First-principles data

| compound | space group | case | method | work function φ [eV] |
|---|---|---|---|---|
| tetragonal YNi4Ge2 | No. 136 | (210) facet, non-spin-polarized | r²SCAN | 3.93 |